DFT results

ScAl2Si2 (space group P-3m1) by MS2 → density of states within about 0.2 eV of the Fermi energy 0.349 states/eV per atom
Ni2Al5(001) surface (space group C2/c), t_film = 6.6 Å by PBEsol → density of states within about 0.2 eV of the Fermi energy 0.429 states/eV per atom
TaNb2As (space group I-4), (110) surface, 14.5 Å film by BEEF-vdW → density of states within about 0.2 eV of the Fermi energy 0.817 states/eV per atom
CaNiAgGe(100) surface (space group P4/nmm), t_film = 3.9 Å by HSE06 → density of states within about 0.2 eV of the Fermi energy 0.405 states/eV per atom
Au2SnBi2(010) surface (space group P21/m), t_film = 6.5 Å by HSE06 (remark: doubtful) → density of states within about 0.2 eV of the Fermi energy 0.194 states/eV per atom
Y3ZnGa3Ge2(10-10) surface (space group P-62m), t_film = 6.1 Å by r2SCAN → density of states within about 0.2 eV of the Fermi energy 0.286 states/eV per atom
Ru5Pt4 (space group I4/mmm), (001) surface, 7.6 Å film by r2SCAN (remark: doubtful) → density of states within about 0.2 eV of the Fermi energy 1.097 states/eV per atom
CoNi2Se4(010) surface (space group C2/m), t_film = 9.0 Å by r2SCAN → density of states within about 0.2 eV of the Fermi energy 0.483 states/eV per atom
Mg2Ir3Zn3(010) surface (space group Amm2), t_film = 17.8 Å by PBEsol → density of states within about 0.2 eV of the Fermi energy 0.562 states/eV per atom
CoAuIn (space group P3m1), (11-20) surface, 6.7 Å film by PBEsol → density of states within about 0.2 eV of the Fermi energy 0.976 states/eV per atom, spin polarisation in the vicinity of the Fermi level -59.36 %, largest local spin magnetic moment μ_spin 1.724 μ_B
IrIn(100) surface (space group C2/m), t_film = 17.4 Å by PBEsol (remark: doubtful: the cells may differ in a second way, such as a distortion that only some of them made, so their differences needn't come from the stated change) → density of states within about 0.2 eV of the Fermi energy 0.766 states/eV per atom
MoCr(010) surface (space group Cmmm), t_film = 6.4 Å by optB86b-vdW → density of states within about 0.2 eV of the Fermi energy 1.164 states/eV per atom, spin polarisation in the vicinity of the Fermi level -2.95 %, largest local spin magnetic moment μ_spin 1.012 μ_B
Mg5Zn4(100) surface (space group I4/mmm), t_film = 17.5 Å by LDA → density of states within about 0.2 eV of the Fermi energy 0.384 states/eV per atom
CrMoAs2(110) surface (space group Pmc21), t_film = 8.7 Å by PBEsol (remark: doubtful) → density of states within about 0.2 eV of the Fermi energy 0.720 states/eV per atom, spin polarisation in the vicinity of the Fermi level -1.98 %, largest local spin magnetic moment μ_spin 1.752 μ_B
RhCo5Ni2(100) surface (space group Pmmn), t_film = 8.1 Å by PBEsol → density of states within about 0.2 eV of the Fermi energy 1.052 states/eV per atom, spin polarisation in the vicinity of the Fermi level -58.68 %, largest local spin magnetic moment μ_spin 1.849 μ_B
MoPAs(110) surface (space group C2/m), t_film = 5.9 Å by HLE17 → density of states within about 0.2 eV of the Fermi energy 0.571 states/eV per atom